DFT results

Calculations on an In atom (bonded to 4 O; 3.17 Å from the defect) at interstitial H (charge -1; as H on metal; nearest metals In at 1.8 Å, Zn at 2.0 Å, Zn at 2.4 Å, Zn at 2.5 Å and In at 3.2 Å) in low-density a-InGaZnO4 model with ρ = 5.24 g·cm⁻³ with r2SCAN (remark: such values missed their lab check, which had only other elements; a learned potential made the glass; usually not the lowest form at this charge) yield a ¹¹⁵In nuclear quadrupole coupling constant (C_Q) of 309 MHz and an asymmetry ηQ of the quadrupole coupling tensor of 0.50.

Calculations on am-TiSi2O6 with r2SCAN on r2SCAN+rVV10 cells (remark: a learned potential made the glass) yield a static dielectric constant of 5.70 and an electronic dielectric constant of 2.70.

Calculations on the DEA reaction of an isolated Mo(O2CH) molecule yielding Mo⁻ and neutral O2CH with CCSD(T)//ωB97X-D3(BJ) (remark: not checked against measurements) yield a 0 K thermochemical limit for the reaction of 3.10 eV.

Calculations on substitutional Hf on the W site in amorphous WN (average over sites) with PBEsol on r2SCAN geometries (remark: not checked against measurements; a learned potential made the glass; sites were chosen for an easy hop of the host's atom) yield a binding energy with an adjacent tungsten vacancy, positive when binding is favorable of -0.12 eV, a hopping barrier to a neighbouring vacant W site of 0.63 eV and an activation energy offset from tungsten self-diffusion by vacancy hopping (migration energy difference minus vacancy binding energy) of -0.45 eV.

With HSEsol, we obtain for In at the Sn position (In_Sn) in cassiterite (stannic oxide) (lowest-energy structure taken separately for each charge) (remark: the supercell may bias an open shell's anisotropy; not checked against measurements) a lowest diagonal component of the elastic dipole tensor in its principal axes, for charge state +1 and a Fermi level at the valence band edge (positive if it swells the crystal) of -0.1 eV, a P2 (principal elastic dipole components ordered P1 ≤ P2 ≤ P3, positive = expansive), q = +1, EF = E_VBM of 10.2 eV and a largest principal value of the elastic dipole tensor in charge state +1 with the Fermi level at the VBM (positive for lattice expansion) of 16.5 eV.

With r2SCAN+rVV10, we obtain for the reaction OH(surface) + HCl(g) → Cl(surface) + H2O(g) on rearranged form of hydroxylated hexagonal La2O3(0001), with OH, after replacing 2.5 OH per nm² by Cl (1.20 nm² cell) (remark: not checked against measurements) a mean energy change of the reaction on going from zero to this coverage of -1.11 eV and a mean ΔE_rxn from 0.8 nm⁻² up to this coverage of -0.94 eV.

With r2SCAN + Boltzmann transport, we obtain for W5Si3 (I4/mcm) (remark: this method missed its lab check; the mean free path is too short for Boltzmann transport to be reliable) a phonon-limited electrical resistivity along a at 673 K of 108 micro-ohm cm, a ρph along the c axis at 673 K of 131 micro-ohm cm and an orientationally averaged phonon-limited resistivity at 673 K of 115 micro-ohm cm.

Calculations on BCl3 adsorbed on H-passivated Si(100)-2×1 with each dimer atom bonded to one H (1.18 nm² of surface per supercell) with ωB97M-V//r2SCAN+rVV10 (remark: not checked against measurements) yield an energy change on adsorption of the intact molecule (negative if bound) of -0.32 eV.

With ωB97X-D3(BJ), we obtain for the encounter complex for gas-phase conversion of Co(CH2CHCH2)(CO)3 and BH3 into CoH(CO)3 and BH2CH2CHCH2 by ligand exchange (S = 0) an entropy change from the isolated reactants at 298 K and 1 bar of -148.4 J/(mol K), a Co···B separation in the additional bonding contact between the reactants of 2.33 Å, a Mayer bond order (MBO) of the additional Co–B bond linking the reactants of 0.29, a C···B separation in the additional bonding contact between the reactants of 1.54 Å, a Mayer bond order (MBO) of the additional C–B bond linking the reactants of 0.92 and a net Hirshfeld charge on the first reactant moiety of 0.19 e.

Calculations on Mo at the Al position (Mo_Al) in Al7BN8 (Cm) (ordered alloy, Wyckoff position 4b, coordinated by 4 N at an average distance of 1.90 Å) with DD-RSH-CAM yield a dNN(Mo–N) at q = -3 of 2.12 Å and a magnitude of the Mo displacement from its lattice site for defect charge -3 of 0.34 Å.

With r2SCAN + spin-orbit coupling + Boltzmann transport with a constant mean free path, we obtain for fluorite-type niobium dihydride (Fm-3m) (crystal structure from r2SCAN) (remark: the same calculation in r2SCAN missed its lab check) an apparent carrier concentration from the magnitude of the mean Hall coefficient at 295 K of 4.63 ×10²² cm⁻³ and a μ_Hall/ℓ (T = 295 K, MFP ℓ in nm) of 1.64 cm²/Vs.

Calculations on the gas-phase reaction SiF(OMe)3 → Si(OMe)3 + F with a collision-limit estimate on ωB97M-V//PBE0-D3(BJ) (remark: not checked against measurements) yield a log10 of an upper bound on the high-pressure rate constant in s⁻¹ at 200 °C of -58.3, a log10 of an upper bound on the high-pressure rate constant in s⁻¹ at 300 °C of -45.1 and a log10 of an upper bound on the high-pressure rate constant in s⁻¹ at 400 °C of -35.8.

Calculations on Fe at the Si position (Fe_Si) in beta-trisilicon tetranitride (P63/m) (charge -1, spin 5/2, about Cs symmetry, nucleus: Si with 4 N at 1.68 to 1.75 Å, 3.01 Å from the atom with the most spin, mean of 3 alike) with r2SCAN on HSE06 geometries (remark: the isotropic part lacks core polarization) yield a ²⁹Si a_iso of -2.73 MHz and a ²⁹Si anisotropic HFCC A_aniso (A∥ = A_iso + 2A_aniso) of -0.51 MHz.

Calculations on polar orthorhombic (Pca21) HfO2 with Sm on 12.5% of the cation sites and compensating vacancies on 3.12% of the O sites (stress-free, one quasi-random Hf28Sm4O62 cell) with r2SCAN (remark: not checked against measurements) yield an ε∞ (mean) of 4.60.

Calculations on a surface Si atom (bonded to 4 Ni, and to C of the adsorbate; level with the adsorbate-free surface's top heavy atom) beside reacted CF3 (split into CF2 (on Si) and F (on Si)) on clean NiSi(010) (Pnma setting, b the shortest axis) (adsorbed at an areal density of 0.89/nm²) with r2SCAN ΔSCF on r2SCAN+rVV10 geometries (remark: its lab check passed, but had no case like this; the thin slab distorts; the surface is metastable, as it has a lower form; other products may be lower) yield a Si 2p3/2 binding energy (referenced to the Fermi level, calibrated to one measured line) of 99.10 eV, a binding energy offset of the silicon 2p3/2 photoemission peak from the substrate's own peak of -0.47 eV, an initial-state contribution to the Si 2p3/2 core-level shift relative to the substrate peak of -0.40 eV and a final-state term of ΔEB(Si 2p3/2) relative to the substrate peak of -0.07 eV.

Calculations on cubic SiC (3C, F-43m) with 3.12% of the silicon atoms replaced by gallium (1.5×10²¹ cm⁻³) (periodic charge-neutral doping, pristine r2SCAN lattice constants, SOC not included) with HSE06 on r2SCAN geometries (remark: not checked against measurements) yield a penetration of the Fermi level into the valence band of 0.146 eV and a conduction band minimum relative to the Fermi level of 2.303 eV.